DFT results

Q: What does r2SCAN+D3(BJ) give for a Ge-for-In substitution (GeIn) (site 3 of 6) in rhombohedral In6GaP3As4 (space group R3m) (with 5.56% germanium) (remark: doubtful)?
A: The net spin moment of the cell is 0.378 μB and the largest spin moment on one atom is 0.055 μB.

Q: What does vdW-DF2 give for a neutral Zn antisite on the Se site (ZnSe) (next to 4 Zn) in tetragonal Hg2Zn2Se3Te (space group P-4m2) (32-site supercell, all Δμ = 0 relative to the elemental phases) (remark: doubtful: it includes the strain energy of another functional's geometry)?
A: The defect formation energy is 2.81 eV.